Crystal & Space group & Case & Theory & Remark & Result \\
\hline
NbSi2 & P6_222 & V_Nb–H complex, H with 2 Si and 1 Nb neighbors, including Nb vacancy formation, chemical potentials from gaseous H2 for H and the pure element for Nb & r²SCAN & not checked against measurements & solution energy (without zero-point energy) 4.26 eV; solution energy (with zero-point energy) 4.30 eV \\
Al3Ni2 & P-3m1 & randomly located oxygen interstitial defects (O_i), 3.0 per 100 lattice sites, begun near sites of Ni, with those atoms pushed between the sites instead, atoms at rest, averaged over directions & r2SCAN + Kubo-Greenwood on PBEsol geometries & not checked against measurements; not fully relaxed & residual resistivity 72.4 μΩ cm; residual resistivity per defect concentration 24 μΩ cm per % of sites \\
3C-SiC & - & platinum at the silicon position (Pt_Si), 3C polytype, charge +1, spin 1/2, about C1 symmetry, nucleus: C with 4 Si at 1.88 to 1.89 Å, 4.76 Å from the atom with the most spin, mean of 2 alike & r2SCAN on HSE06 geometries & in a test radical the isotropic part was over 25% off the all-electron value & isotropic ¹³C hyperfine coupling a 19.9 MHz; axial ¹³C hyperfine coupling b (A∥ = a + 2b) 2.99 MHz \\
clean (001) face of TiSi2 in the C54 structure & - & Cl atom (bonded to Ti of the surface; Cl-surface Ti 2.31 Å; one of 2 alike) of reacted GeCl4 (split into Ge (on Si) and 4 × Cl (on Ti)), adsorption density 0.64 nm⁻² & r2SCAN ΔSCF on r2SCAN+rVV10 geometries & its lab check passed, but had no case like this; the thin slab distorts; the surface is metastable, as it has a lower form; other products may be lower & core-level Cl 2p3/2 binding energy (from the Fermi level, calibrated to one measured line) 198.26 eV \\
monoclinic ZrO2 & P21/c & Nb on Zr's site, net spin 1 μB at charge 0 and 2 μB at charge -1 & r²SCAN & such values missed their lab check & relaxation energy (charge 0, from the geometry of charge -1) 0.74 eV; Huang Rhys factor (charge 0, from the geometry of charge -1) 12; effective phonon energy (charge 0, along the 0/-1 configuration coordinate) 52 meV; effective phonon energy (charge -1, along the 0/-1 configuration coordinate) 48 meV \\
amorphous InGaZnO_x (In/Ga/Zn molar ratio 1/3/2) & - & O atom (bonded to 2 In and 1 Ga; 3.22 Å from the defect) at an O vacancy with one H 2.5 Å away (charge -1; as H on metal; the missing O was bonded to 2 In, 1 Ga and 1 Zn; the metals nearest to the vacant site are In at 1.8 Å, In at 1.9 Å, Ga at 2.3 Å, Zn at 2.5 Å and Zn at 3.7 Å) & LAK on r2SCAN geometries & such values missed their lab check; a learned potential made the glass; metals trap two of the electrons, and in HSE06 such forms are almost never as stable as charge +1 & quadrupole coupling C_Q of ¹⁷O 2.93 MHz \\
elementary step CHNH2* → CNH2* + H* on D0₂₃-type ZrAl3(110) with Al termination & - & - & rev-vdW-DF2 & not checked against measurements & reaction energy (each species adsorbed separately) 0.19 eV \\
2H-phase MoTe2 (P63/mmc) with 4.17% W-for-Mo substitution (dopant concentration 5.4×10²⁰ cm⁻³) & - & neutral dopants periodically arranged in the layered bulk, cell fixed to the undoped r2SCAN+rVV10 one, spin-orbit interaction omitted & LAK on r2SCAN+rVV10 geometries & not checked against measurements & energy of the conduction valley at K relative to the band edge (undoped host) 0.172 eV; change on doping in the energy of the conduction valley at K relative to the band edge 0.000 eV; depth of the valence valley at K below the valence band edge (undoped host) 0.025 eV; change on doping in the depth of the valence valley at K below the valence band edge -0.006 eV \\
amorphous phase of ZnSnO3 & - & reaction Sn-O + H2 → Sn-H + H-O of one molecule with one Sn-O bond, at one 1.96 Å bond picked for a low product, with the attacked Sn bonded to 5 O, and the leaving O to 1 Sn and 2 Zn at angles of 110° and 112° to the bond, in the product & r2SCAN+rVV10 & a learned potential made the glass; other bonds change too; reducing the cations instead may be far more favourable; the attacked bond doesn't fully break & distance from the attacked Sn to the leaving O 2.08 Å; distance from the attacked Sn to the molecule's attacking H 1.80 Å; distance from the molecule's attacking H to the transferred H 3.25 Å; distance from the leaving O to the transferred H 0.99 Å \\
amorphous In-Zn oxide (In:Zn = 5:1) & - & O atom (neighbours In at 2.10 Å (which has 6 O), In at 2.15 Å (5 O), In at 2.15 Å (6 O), In at 2.34 Å (6 O)), defect-free, quenched sample 4, 1 eV broadening, energy scale calibrated to ZnO's measured peak & LAK with a full core hole on r2SCAN geometries & not checked against measurements; a learned potential made the glass & peak cross-section of the O K-edge absorption (1st of 3 peaks) 1.14 Mb; peak cross-section of the O K-edge absorption (2nd of 3 peaks) 0.69 Mb; peak cross-section of the O K-edge absorption (3rd of 3 peaks) 0.67 Mb \\
amorphous HfO2 with a surface OH density of 6.7 nm⁻² & - & band of the O-H stretch of hydrogen-bonded OH bonded to two Hf (one mode per cell) at the reacting site before the step O-HfCl3* + H2O → O-HfCl2(OH)* + HCl (earlier: HfCl4 binds at O-H and loses Cl as HCl), 1.2 nm² per periodic cell & rev-vdW-DF2 & not checked against measurements; one small patch, and a learned potential made the glass & infrared intensity (per cell, field normal to the surface) 260 km/mol \\
α-Ga2O3 & - & arsenic at the oxygen position (As_O), q = +5, As relaxed off-site to a vacancy–interstitial-like geometry, no electron–phonon scattering, defect density 1e20 cm⁻³, T = 300 K, relaxation time approximation & PBEsol (partly with r2SCAN force constants) + T-matrix and Boltzmann transport & the same calculation in r2SCAN missed its lab check on dopants that give free carriers; the defect's scattering is probably a little low & phonon frequency (below which 50% of the heat is carried) 2.5 THz; phonon mean free path (below which 50% of the heat is carried) 22 nm \\
amorphous InGaZnO_x (In/Ga/Zn molar ratio 2/3/1) & - & Ga atom (bonded to 4 O; 2.84 Å from the defect) at an O vacancy (charge 0; the missing O was bonded to 2 In and 1 Ga; nearest metals Ga at 1.5 Å, In at 1.7 Å, In at 2.5 Å, Ga at 2.8 Å and Zn at 3.1 Å) & HSE06 on r2SCAN geometries & such values missed their lab check; a learned potential made the glass & quadrupole coupling C_Q of ⁷¹Ga -5.2 MHz \\
P/Ni(100) (ferromagnetic) & - & P coverage 1.8 atoms/nm², lowest-energy site & rev-vdW-DF2 & this method missed its lab check on pure metals & adsorption energy (P taken from gaseous PH3 minus 3/2 H2, negative if exothermic) -2.48 eV \\
breaking by water, helped by NH3, of the Si-Si bond of an edge SiH2-Si on a ten-atom silicon cage capped with H (a (100)-face cluster model of silicon), in aqueous solution & - & explicit solvation by 3 extra waters, 1 molar etchant, direct channel, not via an adduct & ωB97M-V/SMD//B3LYP-D4 & this method missed its lab check & gas-phase electronic part of the Gibbs energy barrier at 25 °C 39.6 kJ/mol; continuum solvation part of the Gibbs energy barrier at 25 °C -15.6 kJ/mol; zero-point part of the Gibbs energy barrier at 25 °C -3.4 kJ/mol; thermal enthalpy part of the Gibbs energy barrier at 25 °C 2.3 kJ/mol; entropic (-TΔS) part of the Gibbs energy barrier at 25 °C 51.3 kJ/mol \\
Cu & Fm-3m & Sc on Cu's site & optB86b-vdW on r2SCAN geometries & not checked against measurements & solution energy (against bulk Sc) -0.31 eV \\
adsorbate-free (0001) surface of alpha-phase Al2O3 & - & etch step Br2(g) → Br (on 1 Al) + Br (on 1 O), with the surface's O-Al formed (Br2 breaking its Br-Br bond), A_cell = 1.37 nm² & HSE06-D3(BJ)//r2SCAN+rVV10 & - & computed gap of the thin slab with its surface states (before the step) 6.16 eV; highest occupied level of the slab (before the step, relative to vacuum) -7.44 eV; lowest unoccupied level of the slab (before the step, relative to vacuum) -1.28 eV; computed gap of the thin slab with its surface states (with the products adsorbed) 3.27 eV \\
Gd:Hf0.5Zr0.5O2 in the antipolar Pbca phase, 12.5 cation% Gd, with compensating V_O on 3.12% of O sites & - & film constrained in plane to the (111) net of the polar phase, biaxially strained by -2%, own lowest-energy orientation, alloy modeled by one Hf14Zr14Gd4O62 SQS & GGA-PBEsol & not checked against measurements & shortest edge of the pseudocubic cell 5.061 Å; middle edge of the pseudocubic cell 5.104 Å; longest edge of the pseudocubic cell 5.191 Å \\
HfO2 with an interfacial layer of SiO2 on Si0.75Ge0.25(001) strained to match silicon & - & O atom (bonded to 2 Si at 1.59 to 1.66 Å with an angle of 150°; 2.5 Å from the defect's centre; 1.0 Å into the amorphous SiO2 from the Si0.75Ge0.25/SiO2 interface at the channel's upper face) at an O vacancy with added F (charge -1; 0.6 Å into the amorphous SiO2 from the Si0.75Ge0.25/SiO2 interface at the channel's upper face) in a stack & PBEsol ΔSCF on HSE06 geometries & atoms' shifts narrowly missed their lab check; one small model of the interface; the alloy is an ordered stand-in & core-level O 1s binding-energy shift (relative to the mean line inside the amorphous SiO2 on the channel's upper face without the defect) -0.91 eV; initial-state part of the O 1s shift (relative to the mean line inside the amorphous SiO2 on the channel's upper face without the defect) -0.33 eV; final-state (screening) part of the O 1s shift (relative to the mean line inside the amorphous SiO2 on the channel's upper face without the defect) -0.58 eV \\
gas-phase reaction between YCl3 and SiCl2 yielding the insertion product Y(SiCl3)Cl2 & - & - & ωB97X-D3(BJ) & a species has a lower isomer; the bond is only partly broken in the product & reaction entropy at 298 K and 1 bar -161.0 J/(mol K); zero-point contribution to the reaction enthalpy 4.9 kJ/mol \\
reaction Cu(hfac)(cod)* → Cu(hfac)* + cod* on Al-terminated θ-CuAl2(001) precovered with 3.8 CH3 per nm² & - & 1.83 nm² cell, cod: 1,5-cyclooctadiene, hfac: hexafluoroacetylacetonate & harmonic transition-state theory on r2SCAN+rVV10//rev-vdW-DF2 & the same calculation in rev-vdW-DF2 missed its lab check on clean surfaces' barriers; the saddle has no imaginary mode on a rigid slab; the surface itself rearranges; the search may have missed a lower arrangement of the layer; may be too fast, as any rise to the separated fragments isn't counted; further bonds break past the saddle & log10 of the reaction probability per collision from the gas (300 °C, if the layer doesn't block it) 0.0 \\
(10-10) surface of AlN with one NH2 group bonded to each outermost aluminum and one hydrogen atom to each outermost nitrogen & - & band of the scissor of NH2 bonded to Al and Hf (one mode per cell) at the reacting site after the step N-H* + N-Hf(NH2)3* → (N)2Hf(NH2)2* + NH3 (earlier: HfCl4 binds at N-H and loses Cl as HCl, then NH3 replaces the grafted group's Cl with NH2, releasing HCl (three times)), 0.9 nm² per periodic cell & r2SCAN+rVV10 & not checked against measurements; the product may have lower forms & infrared intensity (per cell, field normal to the surface) 3.1 km/mol \\
bare CoSi2(111), ending in a Si-Co-Si trilayer & - & ordered monolayer of the carboxylic acid C7H6O2 (R-COOH → RCOO* + ½ H2, R = phenyl), 3.28 molecules per nm², 2 per cell & r2SCAN+rVV10 on rev-vdW-DF2 geometries & not checked against measurements & reaction energy per molecule (from the uncoated surface and the gas, negative if favourable) -1.59 eV; work function of the uncoated surface 5.34 eV \\
excess Si atom in non-crystalline Mo2C & - & relaxed from the largest voids, site-averaged & r²SCAN & a learned potential made the glass & Bader charge of Si (at rest) 0.20 e; Bader volume of Si (at rest) 11.8 Å³; magnetic moment of Si (at rest) 0 μB; distance from Si to its nearest atom (at rest) 2.13 Å \\